- interstitial O at the asymmetric 52.2° grain boundary (3 -4 0)/(2 -11 10) (Σ75) in fcc Ir, site ranked 1 of 132 from the most stable by a learned potential, 0.9 solute atoms per nm²: PBEsol (remark: not checked against measurements) solute segregation energy with respect to the most stable solute site in bulk Ir (negative for attraction) -2.33 eV